First-principles data

Task: estimate the PBEsol result for the (001) surface of Co (space group Fm-3m) (19.4 Å film) (remark: doubtful: it includes the strain energy of another functional's geometry).
Answer: E_surf 2.97 J/m2
When Co (Fm-3m) is measured, the mean surface energy is 2.282 J/m² (high temperature, near melting point).